{"compound": "amorphous multicomponent oxide with In, Ga and Zn cations in a mole ratio of 5:1:3", "system": "Zn atom (with a share of the trapped electrons; neighbours O at 1.95, 1.99 and 2.05 Å; nearest metal In at 2.54 Å; 4.71 Å from the defect) at interstitial H (charge -1; as a hydroxyl; nearest metals Zn at 2.3 Å, In at 2.6 Å, Ga at 2.8 Å, In at 2.9 Å and Zn at 3.0 Å)", "method": "r2SCAN meta-GGA", "remark": "such values missed their lab check; a learned potential made the glass; it may ionize in a larger cell; metals trap two of the electrons, and in HSE06 such forms are almost never as stable as charge +1", "quadrupole coupling C_Q of ⁶⁷Zn [MHz]": 10.2, "field-gradient asymmetry η": 0.84}